First-principles data

Calculations on Sn2GeSi [Cm] (+0.8% strain applied along the [100] axis) with PET-OMat-S (machine-learned potential) yield an E_strain of 0.471 meV per atom and a stress along the uniaxial loading direction (positive for tension) of 0.654 GPa.

With EAM (force field), we obtain for TaW [Cmmm] (-3% strain applied along the [100] axis) an E_strain of 11.14 meV per atom and a stress along the uniaxial loading direction (positive for tension) of -7.037 GPa.